formula	symmetry	method	result
Mg$_3$InAsSe$_3$	R3m, no. 160	DFT (r2SCAN)	average volume per atom 27.0 A^3/atom
LiSrO	P4/nmm, no. 129	DFT (r2SCAN)	resistivity scaling figure of merit ρ$_0$ × λ 35.3 10⁻¹⁶ Ω m²; ρλ along the best axis 23.9 10⁻¹⁶ Ω m²; resistivity–mean free path product along the least favorable axis 638.3 10⁻¹⁶ Ω m²; net transport spin polarization along the majority-spin direction 0.00 %